crystal; symmetry; case; theory; remark; result
B2 LiPd; -; -; SevenNet-l3i5 (machine-learned potential); -; elastic Debye temperature θ_D 236.4 K
H2TiZr; #47; +3% uniaxial deformation along [010], cell otherwise fixed; AM05; -; "electronic density of states near the Fermi level (within about 0.2 eV) 0.599 states/eV per atom; average Fermi velocity 2.780 10⁵ m/s; energy difference ΔE with respect to the unstrained lattice 6.135 meV/atom; σ (uniaxial, tension positive) 5.373 GPa"
AlO6Sr2Ta; #123; -; DFT-PBE; -; V/N 12 Å³/atom
Ti4Si3Ge; Fmmm; -; PET-MAD-S 1.6 (machine-learned potential); -; ΔH_f -0.5 eV atom⁻¹
Cd2S3Zn; #44; -; DFT-r2SCAN; -; ΔH_f -0.9 eV atom⁻¹
ScB5N6; Cm; -; rev-vdW-DF2; -; V/N 8 Å³/atom
AlGaSb2; #156; +0.75% strain applied along the [11-20] axis; DFT-PBEsol; doubtful: the gap is so narrow that the bands may be inverted; direction-averaged hole mass m_h (harmonic mean) 0.075 m_0
Ag3Co3Fe2; #99; +1.5% strain applied along the [001] axis; r2SCAN+rVV10; -; magnetic moment per atom 1.4 Bohr magnetons per atom